La$_{3}$AsO$_{6}$ [Cmc2$_{1}$]; r2SCAN; work of adhesion W$_{ad}$ on Pd(001) (r2SCAN) 0.76 J/m2; interfacial energy with Pd(001) (r2SCAN) 1.77 J/m2; r2SCAN wetting ratio with Pd(001) 0.22